DFT results

| compound | space group | case | theory | remark | result |
|---|---|---|---|---|---|
| the gas-phase dissociative electron attachment e⁻ + Ta(allyl)Cl4 → TaCl4 + allyl⁻ | - | - | PBE0-D3(BJ)//ωB97X-D3(BJ) | not checked against measurements | thermodynamic threshold (T = 0 K) 1.44 eV |
| gaseous (CH2SiCl2)2 | - | name: 1,1,3,3-tetrachloro-1,3-disilacyclobutane | ωB97M-V//ωB97X-D3(BJ) | - | C 2p AO contribution to the ionized MO (vertical ionization) 49 %; Cl 3p AO contribution to the ionized MO (vertical ionization) 38 %; Si 3p AO contribution to the ionized MO (vertical ionization) 9 %; fraction of the orbital vacated by vertical ionization not spanned by the occupied free-atom shells 4 %; RMS radius of the vertically ionized orbital 2.3 Å |
| Sn_6 adsorbed on pristine β-Mo<sub>2</sub>N(001) | - | most stable isomer not lying flat on the surface | DFT-PBEsol | - | shortest Sn-Sn bond length in the cluster 2.78 Å; nearest-neighbor distance to a surface Mo atom 2.80 Å; cluster net charge from Bader analysis -0.42 e; net spin magnetization of the cluster by Hirshfeld partitioning 0.0 Bohr magnetons; adhesion energy from a single-point free-cluster reference at the supported geometry (positive if bound) 14.06 eV |
| pair of neutral Tc and Cd atoms in vacuum | - | state: lowest found, energy reference: free atoms | scalar-relativistic r2SCAN | not checked against measurements; r2SCAN's free Tc atom has a configuration that isn't the lowest in CCSD(T) | potential energy of interaction with the atoms 1.8 Å apart 8.265 eV; potential energy of interaction with the atoms 2 Å apart 3.274 eV; potential energy of interaction with the atoms 2.2 Å apart 0.974 eV; potential energy of interaction with the atoms 2.4 Å apart -0.087 eV; potential energy of interaction with the atoms 2.6 Å apart -0.466 eV |
| amorphous multicomponent oxide with In, Ga and Zn cations in a mole ratio of 5:1:6 | - | O atom (bonded to 2 In and 1 Ga; 3.01 Å from the defect) at an O vacancy holding two H (charge 0; as two H on metals; the missing O was bonded to 1 In, 1 Ga and 1 Zn; nearest metals Zn at 1.9 Å, Ga at 1.9 Å, In at 2.3 Å, Zn at 3.4 Å and Zn at 3.5 Å) | DFT-r2SCAN | not checked against measurements; a learned potential made the glass; with the core hole its sign may differ | initial-state O 1s core-level binding energy shift relative to the O average in the defect-free film -0.23 eV; initial-state chemical shift of the O 1s XPS binding energy from the same atom's defect-free value -0.12 eV |
| 2H-AlN | - | substitutional germanium impurity at the aluminum site, q = +1, without phonon-carrier scattering, orientational average | r2SCAN + T-matrix and Boltzmann transport | this method missed its lab check on dopants that give free carriers; the defect's scattering is probably a little low | phonon thermal conductivity at 300 K and a defect density of 1 × 10¹⁷ cm⁻³ 344 W/(m·K); lattice component of the thermal conductivity at 300 K with 1 × 10¹⁸ defects per cm³ 340 W/(m·K); lattice thermal conductivity κ<sub>l</sub> (300 K, 1e19 defects/cm³) 306 W/(m·K); lattice contribution to the thermal conductivity at 300 K with 1 × 10²⁰ defects per cm³ 190 W/(m·K); k<sub>L</sub> (300 K, defect conc. 1e21 cm⁻³) 71.0 W/(m·K) |
| diamond cubic Si | Fd-3m | B on Si's site next to N on Si's site, charge -1, C3v symmetry, atom: the defect's B, with 3 Si as neighbours | DFT-r2SCAN | - | largest eigenvalue of the on-site force-constant matrix (all other atoms held fixed) 17.0 eV/Å²; intermediate principal value of the onsite force-constant tensor Φ<sub>ii</sub> (all other atoms clamped) 16.6 eV/Å²; smallest eigenvalue of the on-site force-constant matrix with all other atoms held fixed 3.93 eV/Å² |
| single Cu adatom on α-cristobalite SiO2(101) with 4.9 NH2 per nm² | - | no chemical reaction with the support | r2SCAN+rVV10 | this method missed its lab check; the surface is metastable, as it has a lower form | binding energy relative to the free atom (positive = bound) 1.07 eV |
| monoclinic HfO<sub>2</sub>(001) slab supported on non-crystalline SiO<sub>2</sub> | - | O atom (bonded to 1 Si at 1.61 Å and 1 Hf at 1.98 Å with an angle of 124°; 3.6 Å from the defect's centre; 0.1 Å into the amorphous SiO2 from the interface) at an O vacancy (charge -2; 1.8 Å into the monoclinic HfO2 from the interface) in a stack | HSE06 ΔSCF | atoms' shifts narrowly missed their lab check; one small model of the interface; includes this model's interface dipole | E<sub>B</sub>(O 1s) − mean E<sub>B</sub>(O 1s, interior of defect-free monoclinic HfO<sub>2</sub>) -0.44 eV |
| a free-standing (101) film of 6 cation layers cut from tetragonal (P42/nmc) ZrO2 | - | indexed on a 3.6 × 3.6 × 5.2 Å cell, bare, doped with 1 Sr for Zr and 1 O vacancy per 45 Å² cell, dopants in the second cation layer | r2SCAN on r2SCAN+rVV10 geometries | not checked against measurements | dopant solution energy (rocksalt SrO consumed, monoclinic ZrO<sub>2</sub> formed) -0.631 eV per Sr; change in the vacuum level difference across the slab relative to the undoped slab (surface closer to the dopants minus surface farther away) -0.85 eV |
| reaction Zn(C2H5)(hfac)* → Zn(hfac)* + C2H5* on Ir(111) | - | hfac: hexafluoroacetylacetonate | harmonic transition-state theory on optB88-vdW//rev-vdW-DF2 | the same calculation in rev-vdW-DF2 missed its lab check on barriers | lg(k<sub>fwd</sub>/s⁻¹) at 200 °C 11.3; lg(k<sub>fwd</sub>/s⁻¹) at 300 °C 11.5; lg(k<sub>fwd</sub>/s⁻¹) at 400 °C 11.6; log10 of the reverse rate coefficient in s⁻¹ per surface site at 300 °C, for unit coverages of the reacting species 8.3; log10 γ at 300 °C, γ = reaction probability per gas-surface collision 0.0 |
| gaseous W(CO)3(PH3) | - | name: tricarbonyl(phosphine)tungsten | B2GP-PLYP-D3(BJ)//ωB97X-D3(BJ) | not checked against measurements | vertical ionisation energy (VIE) 7.79 eV; adiabatic ionisation potential (AIP) 7.66 eV; electron affinity (vertical) 1.39 eV; adiabatic electron affinity EA_ad 1.54 eV; vertical detachment energy (VDE) of the anion 1.59 eV |
| diamond-cubic Ge | - | pair made of an interstitial fluorine atom and a single vacancy, total spin moment of 0 μB in the +1 charge state and 1 μB in the 0 charge state | DFT-HSE06 | - | (1+/0) level relative to the valence band maximum 0.07 eV; (1+/0) level's depth below the conduction band minimum 0.72 eV |
| a single Mo adatom at a B step (with a triangular microfacet) of Rh(111) | - | - | r2SCAN+rVV10 | this method missed its lab check on barriers; the adatom is metastable, as it's lower once it enters or rearranges the surface; the slab's magnetism may be an artefact | E<sub>a</sub> for hopping on the upper terrace 0.443 eV; hopping activation energy along the base of the step 0.529 eV; step-down diffusion barrier via the hopping mechanism, relative to the upper-edge site 0.540 eV; ΔE<sub>ES</sub> for the hopping mechanism, E<sub>TS</sub>(descent) − E<sub>TS</sub>(terrace) 0.639 eV; activation energy for step descent via the exchange mechanism, starting at the upper edge 0.056 eV; Ehrlich–Schwoebel barrier for exchange (step-descent saddle energy minus terrace saddle energy) 0.154 eV |
| Al | Fm-3m, #225 | pair of substitutional tungsten (replacing aluminum) and interstitial nitrogen atoms, supercell of 108 sites, pair distance 3.50 Å, 2 shared host neighbours, N with 4 neighbouring Al | DFT-r2SCAN | not checked against measurements; the interaction reaches far, so further shells and periodic images may matter; may not be converged with the k-mesh | pair binding energy (positive when binding is favorable) -0.120 eV |
| the gas-phase dissociation pyridazine⁻ → C4H3N2 (SMILES [c]1ccnnc1) + H⁻ | - | - | ωB97M-V//ωB97X-D3(BJ) | not checked against measurements; more diffuse functions might bind the anion more; the ion is at best metastable; a dipole-bound anion wouldn't show in this basis | dissociation energy at 0 K 3.98 eV |
| gas-phase dissociation AlH(SMe)⁻ → AlH⁻ + SMe | - | - | ωB97M-V//ωB97X-D3(BJ) | not checked against measurements | dissociation energy at 0 K 3.76 eV |
| low-density non-crystalline InGaZnO<sub>4</sub> (mass density 4.75 g/cm³) | - | O atom (bonded to 2 Ga and 1 Zn; 3.77 Å from the defect) at an O vacancy holding one H (charge +1; as H on metal; the missing O was bonded to 2 In and 1 Zn; nearest metals In at 2.1 Å, Zn at 2.5 Å, In at 2.6 Å, Zn at 2.9 Å and Zn at 3.7 Å) | LAK on r2SCAN geometries | such values missed their lab check; a learned potential made the glass | ¹⁷O QCC (C_Q) 4.22 MHz |
| nitrogen substituting for oxygen in amorphous indium gallium zinc oxide (In:Ga:Zn = 1:1:2) | - | charge -1, as a nitride ion, with N bonded to Ga at 1.83 Å, Ga at 1.87 Å, Zn at 1.92 Å, In at 2.26 Å | DFT-r2SCAN | a learned potential made the glass | highest defect-mode frequency in the harmonic, fixed-host approximation 792 cm⁻¹; net charge on that N (Bader partitioning) -1.62 e |
| ZrHfO<sub>4</sub> | P-1, #2 | substitutional sulfur impurity at the oxygen site, ordered alloy, Wyckoff 2i, site environment 1 Hf + 2 Zr + 1 O, d<sub>avg</sub> = 2.20 Å, all Δμ = 0 vs. the pure elements | DFT-HSE06 | an unsure finite-size correction; not checked against measurements | charge-state +6 formation energy (E<sub>F</sub> at the VB maximum) -4.89 eV |
| Al(C<sub>2</sub>H<sub>5</sub>)<sub>2</sub>Br* → Al(C<sub>2</sub>H<sub>5</sub>)<sub>2</sub>* + Br* on Al/Sc-terminated Al<sub>3</sub>Sc(111) | - | - | optB88-vdW//rev-vdW-DF2 | this method puts whole depositions too far uphill | ΔE<sub>rxn</sub> (species adsorbed separately) -0.11 eV |
| atomic O adsorbed on β-Si3N4(0001) with 6.0 Si-H and 6.0 NH per nm² | - | surface concentration 0.67E14 cm-2 | RPBE-D3//r2SCAN+rVV10 | not checked against measurements; at best metastable, as a reacted form is lower in r2SCAN+rVV10; a bond of the surface opens | adsorption energy, defined as E(adsorbate/surface) − E(surface) − E(free adsorbate) -2.52 eV; adsorption energy relative to ½ O<sub>2</sub> 0.38 eV |
| wurtzite Al<sub>0.75</sub>Y<sub>0.25</sub>N(0001) film sandwiched between N-terminated TaN(111) electrodes under short-circuit conditions | - | single-domain film of 8 cation layers, zigzag-chain ordering of the minority cation, abrupt interfaces, rocksalt TaN coherently strained to the film | PBEsol on r2SCAN+rVV10 geometries | not checked against measurements; the electrode is strained by up to 7.8%; an electrode reconstructed | out-of-plane internal field E<sub>int</sub> in the film (positive if parallel to the polarization) 1.4 MV/cm |
| aqueous conversion of [CdCl3(H2O)3]⁻ (distorted octahedral, singlet) to [CdCl3(H2O)2]⁻ (trigonal bipyramidal, singlet) | - | atom balance closed with H2O(liq) | PBE0-D3(BJ)/SMD//B3LYP-D4 with no outer waters | not checked against measurements | change in standard Gibbs free energy at 25 °C -20.3 kJ/mol |